According to GGA-PBEsol, ZrVAg (No. 129) has a lowest optical phonon at the zone centre (negative if imaginary) of 65.99 cm⁻¹.

At the r2SCAN+rVV10 level, LaRh2SbAs (No. 129) (remark: doubtful: it includes the strain energy of another functional's geometry) shows a formation energy of -1.05 eV per atom.

According to r²SCAN, gallium substituting for germanium (site 4 of 9) in SnGe9Si2 (No. 8) (substitution level 1/27) has a lattice constant a of 13.38 Å, a lattice constant b of 4.014 Å, a lattice constant c of 11.49 Å, a mean distance from the doped site to its 4 nearest neighbours of 2.424 Å and a change in volume per atom of 0.019 %.

According to r²SCAN, magnesium substituting for indium in LaNiIn (No. 157) (substitution level 1/9) has a substitution energy of 0.77 eV.

According to MACE-MPA-0 (machine-learned potential), PtAgO2 (P2/m) has a shear modulus (Hill average) of 28.55 GPa, a Young's modulus (Hill average) of 77.61 GPa, a Poisson's ratio (Hill average) of 0.359, a longitudinal speed of sound in a polycrystal of 3.643 km/s, a transverse speed of sound in a polycrystal of 1.707 km/s and an elastic Debye temperature of 236.3 K.

At the vdW-DF-C09 level, Ca2Ir2Ga (Immm) shows a calculated band gap of 0.00 eV.

At the r²SCAN level, a neutral ruthenium-on-cobalt antisite defect (next to 9 Co and 3 Ru) in RuCo2Ni (No. 156) (36 atoms/cell) shows a density of states within about 0.4 eV of the Fermi level of 1.034 states/eV per atom, a spin polarisation near the Fermi level of -28.42 %, a net spin moment of the cell of 37.19 μB and a largest spin moment on one atom of 1.991 μB.

At the HSE level, chlorine substituting for oxygen (next to 4 Ca) in Ca2Ru2O7 (No. 141) (substitution level 1/28) shows a substitution energy of 0.06 eV.